DFT results

Q: What does r²SCAN give for PrZn2Al2 (I4/mmm)?
A: The K_0 is 84 GPa.

Q: What does r²SCAN give for CaS2O7 (P-1)?
A: The K_0 is 22 GPa.

Q: What does r2SCAN+rVV10 give for Ga2 Se2 Te1 (Cc, #9)?
A: The K_0 is 34 GPa.

Q: What does r²SCAN give for Al7 La2 Zn1 (P4mm, #99)?
A: The K_0 is 75 GPa.

Q: What does r²SCAN give for Al1 Hf3 N1 (Cmcm, #63)?
A: The K_0 is 163 GPa.
In experiments on Al1 Hf3 N1 (phase not stated), the bulk modulus is 149 GPa (ceramic).

Q: What does r²SCAN give for Fe1 Ni2 Rh1 (P4/mmm, #123)?
A: The K_0 is 218 GPa.

Task: estimate the r²SCAN result for Ag3 Ba2 In1 Zn4 (P-4m2, #115).
Answer: K_0 49 GPa

Q: What does r²SCAN give for Au1 Ca3 O1 (Pm-3m, #221)?
A: The K_0 is 62 GPa.